Simulation summary

According to r2SCAN, Al2Au2Y (I4/mmm, tetragonal) has a lattice parameter a of 4.120 Å and a lattice parameter c of 11.57 Å.

At the HSE03 level, ZnCu2SiSe4 (Fmm2, orthorhombic) shows a median energy of optical excitations of 5.358 eV.

At the HISS level, Sc3ZnMg5As6 (R3, rhombohedral) shows a DOS near EF (about ±0.4 eV) of 0.284 states/eV per atom.

At the MACE-MPA-0 (machine-learned potential) level, NiCoFe2 (Pmmm, orthorhombic) shows a modulus of rigidity (Hill average) of 50.44 GPa, an aggregate Young's modulus Y (VRH) of 135.8 GPa, a Poisson's ratio (Voigt–Reuss–Hill average) of 0.346, a vL (polycrystal) of 5.082 km/s, a transverse elastic wave velocity in the polycrystal of 2.466 km/s and a Debye characteristic temperature from elastic data of 365.7 K.

According to r2SCAN, the ScY4Se4 (110) surface (I4/m, tetragonal) (d_slab = 6.2 Å) has a DOS near EF (about ±0.2 eV) of 0.785 states/eV per atom.

At the r2SCAN level, CoFeMn2C4 (C2, monoclinic) shows a total magnetic moment per atom of 0.5 μB per atom.

At the r2SCAN level, AlGa6YN8 (P-42m, tetragonal) shows a lattice parameter a of 4.584 Å and a lattice parameter c of 9.160 Å.

At the PBEsol level, VK2Cl3F (Immm, orthorhombic) (remark: not the ground state) shows an enthalpy of formation of -1.9 eV atom⁻¹.